First-principles data

## PdKRb₂Cl₅F in Cm, #8
r²SCAN results
remark: doubtful: the average over energy may be far from the value at the Fermi level itself, and can even change the other way
density of states within about 0.2 eV of the Fermi level: 0.522 states/eV per atom

## Mo₂Ta₂CN₃ in Pm, #6
DFT-LDA results
density of states within about 0.2 eV of the Fermi level: 0.266 states/eV per atom

## Si₅C in I4̄m2, #119, +0.75% biaxial strain in the (001) plane
DFT-LDA results
density of states within about 0.2 eV of the Fermi level: 0.048 states/eV per atom

## IrAl3 in P2/c
LAK results
density of states within about 0.2 eV of the Fermi level: 0.264 states/eV per atom

## L12 Rh₃Ta in Pm3̄m, #221, -3.6% uniaxial strain along [110], other dimensions held
HSE results
density of states within about 0.2 eV of the Fermi level: 0.325 states/eV per atom
mean Fermi velocity: 7.255 10⁵ m/s
energy relative to the unstrained cell: 36.10 meV/atom
uniaxial stress, positive in tension: -23.82 GPa

## NbRh5 in Cmmm
GGA-PBEsol results
density of states within about 0.2 eV of the Fermi level: 0.812 states/eV per atom
shear modulus (Hill average): 156.8 GPa
Young's modulus (Hill average): 396.7 GPa
Poisson's ratio (Hill average): 0.265
longitudinal speed of sound in a polycrystal: 6.395 km/s
transverse speed of sound in a polycrystal: 3.616 km/s

## TiN
AM05 results
density of states within about 0.2 eV of the Fermi level: 0.402 states/eV per atom
mean Fermi velocity: 7.294 10⁵ m/s
Drude plasma energy (mean over directions): 7.875 eV
resistivity times mean free path, ρλ (mean over directions): 5.969 10⁻¹⁶ Ω m²
lab value: plasma energy = 7 eV

## NbRh3Al2 in P4/mmm
DFT-LDA results
density of states within about 0.2 eV of the Fermi level: 0.352 states/eV per atom